Task: estimate the DFT (PBEsol) result for Nb incorporated on the Sb sublattice (NbSb) in copper(I) hexafluoroantimonate in Fm-3m (1 in 4) (remark: doubtful: two programs disagree under PBEsol).
Answer: energy of substitution -5.00 eV

Q: What does r2SCAN+rVV10 give for In incorporated on the Pb sublattice (InPb) in alpha-lead dioxide in Pbcn (1 in 8)?
A: The energy of substitution is -0.18 eV.

Task: estimate the r2SCAN+D3(BJ) result for F incorporated on the O sublattice (FO) in molybdenum oxytetrachloride in I4 (1 in 4).
Answer: energy of substitution -0.38 eV

Q: What does SevenNet-l3i5 (machine-learned potential) give for Sn substituting for Be in zinc-blende BeS in F-43m (1 in 27)?
A: The energy of substitution is 2.38 eV.

Task: estimate the r2SCAN meta-GGA result for Mg incorporated on the Au sublattice (MgAu) in B11 TiAu (1 in 16).
Answer: energy of substitution 0.77 eV

Task: estimate the r2SCAN meta-GGA result for La incorporated on the Pu sublattice (LaPu) in plutonium trihydride in P63/mmc (1 in 6).
Answer: energy of substitution -0.20 eV

Task: estimate the r2SCAN meta-GGA result for Y incorporated on the Sc sublattice (YSc) in Pd8 Sc2 Te1 in P4/mmm (1 in 6).
Answer: energy of substitution 0.08 eV

Task: estimate the r2SCAN meta-GGA result for La substituting for Nb in KNbO3 in Pm (1 in 6).
Answer: energy of substitution 4.28 eV

Task: estimate the SevenNet-0+D3(BJ) (machine-learned potential) result for Sc incorporated on the Pd sublattice (ScPd) in L12 Pd3Sn in Pm-3m (1 in 24).
Answer: energy of substitution -1.79 eV

Q: What does rVV10 give for Bi incorporated on the Nb sublattice (BiNb) in Hf2 Nb1 S3 Te3 in P3m1 (1 in 4)?
A: The energy of substitution is 1.84 eV.

Q: What does HSE06 hybrid DFT give for Al incorporated on the Ga sublattice (AlGa) in Ba2 Ga6 Pd1 Pt1 in R-3m (1 in 18)?
A: The energy of substitution is -0.08 eV.

Q: What does MACE-MPA-0 (machine-learned potential) give for Cd substituting for Sc (site 3 of 3) in Sc3In2GaN6 in Pm (1 in 12)?
A: The energy of substitution is 5.12 eV.

Task: estimate the DFT (PBEsol) result for Zr incorporated on the Sc sublattice (ZrSc) (site 2 of 2) in Ge1 S3 Sc6 Se2 in C2/m (1 in 18).
Answer: energy of substitution 0.76 eV

Q: What does TPSS give for Pb incorporated on the Au sublattice (PbAu) in Ag3 Au1 Se2 in I4132 (1 in 4) (remark: doubtful: it includes the strain energy of another functional's geometry)?
A: The energy of substitution is 0.92 eV.

Task: estimate the MS-PBEl result for Ca substituting for Hf in HfSi2 in C2/c (1 in 10) (remark: doubtful: it includes the strain energy of another functional's geometry).
Answer: energy of substitution 1.78 eV

Task: estimate the r2SCAN meta-GGA result for Cl substituting for As in cubic BAs in F-43m (1 in 27).
Answer: energy of substitution 4.40 eV